DFT results

amorphous SiO2 with 4.1 OH per nm², ZrCl4 adsorbed on a full inhibitor layer of (dimethylamino)trimethylsilane (bound by SiMe3(NMe2) + H* → SiC3H9* + C2H7N; 2.8 per nm²), 1.45 nm² cell, gas at 10 Pa / transition-state theory on HSE06-D3(BJ)//r²SCAN+rVV10 (remark: not checked against measurements; one patch of a glass that a learned potential made; the slab has a lower form; with estimated vibrations) / log10 of the equilibrium site occupancy (fraction of sites) by the intact molecule at 250 °C, neglecting reactions -6.5
Mo(110), with half a layer of O in threefold hollows (2×1), after adsorbing 7.2 F per nm², 1.12 nm² cell / r²SCAN+rVV10 (remark: a rebuilt layer, which a real surface needn't reach) / back-bond scission count per cell 4
thermal ALD of RuSi on Ru/Si-terminated CsCl-type RuSi(110) from Ru(dmbd)(CO)3, then SiH2I2, doses: 10 Pa for 2 s then 100 Pa for 10 s, with 5 s purges, dmbd: 2,3-dimethylbutadiene / a mean-field microkinetic model on rev-vdW-DF2 (worse than guessing on published processes) (remark: this model missed its lab check; growth from the precursor alone may be false; the model has no sink for the precursor's carbon, so any that stays limits growth; some by-products' volatility is assumed; no growth of RuSi, with solid C favoured; that may be false, as this functional puts deposition too far uphill) / net GPC (Ru, 200 °C) 0.00 atoms/nm² / net GPC (Si, 200 °C) 0.00 atoms/nm² / net GPC (Ru, 300 °C) 0.024 atoms/nm² / net GPC (Si, 300 °C) 0.036 atoms/nm²
asymmetric 52.2° grain boundary (3 -4 0)/(2 -11 10) (Σ75) in fcc Ir / PBEsol + Landauer transport (remark: the same calculation in r2SCAN missed its lab check) / area-normalized resistance 0.572 fΩ m² / ⟨R⟩ for electrons impinging from the (3 -4 0) grain 54.3 % / ⟨R⟩ for electrons impinging from the (2 -11 10) grain 53.6 % / area-normalized Landauer conductance 0.9420 ×10¹⁵ S/m²